Computed values

gaseous [GaEt3]2 by PBE0-D3(BJ) => shortest Ga-C distance, centre to ligand 1.974 Å, longest Ga-C bond length, centre to ligand 2.037 Å, q_IAO of the central Ga 0.78 e, atoms-in-molecules (AIM) charge of the central Ga atom 1.28 e, interatomic distance between the two central atoms 2.804 Å
gaseous GaMe2(OH), name: hydroxodimethylgallium by ωB97X-D3(BJ) => center-to-ligand d_min(Ga–C) 1.955 Å, longest Ga(center)–C(ligand) distance 1.965 Å, Ga–O interatomic distance 1.803 Å, bond angle ∠(C–Ga–C) 130 deg, smallest ∠(C–Ga–O) 113 deg, maximum C-Ga-O angle 117 deg
gaseous GaMe(vinyl)⁺, singlet, cation of: methyl(vinyl)gallium by ωB97X-D3(BJ) => center-to-ligand d_min(Ga–C) 1.886 Å, longest Ga(center)–C(ligand) distance 1.905 Å, bond angle ∠(C–Ga–C) 179 deg
gaseous GaMe2(nPr)⁻, doublet, anion of: dimethyl(propyl)gallium by ωB97X-D3(BJ) (remark: the ion is at best metastable) => center-to-ligand d_min(Ga–C) 2.036 Å, longest Ga(center)–C(ligand) distance 2.041 Å, smallest ∠(C–Ga–C) 109 deg, largest C–Ga–C bond angle 110 deg
gaseous GaMe3(C2H4) by PBE0-D3(BJ) => shortest Ga-C distance, centre to ligand 1.974 Å, longest Ga-C bond length, centre to ligand 2.772 Å, q_IAO of the central Ga 0.88 e, atoms-in-molecules (AIM) charge of the central Ga atom 1.32 e